Simulation summary

Q: What does r²SCAN+rVV10 give for Ba4Ge2O (P21/m)?
A: The total magnetic moment per atom is 0.00 μB per atom.

Q: What does r2SCAN give for Nb4Ge2C (Fd-3m)?
A: The total magnetic moment per atom is 0.00 μB per atom.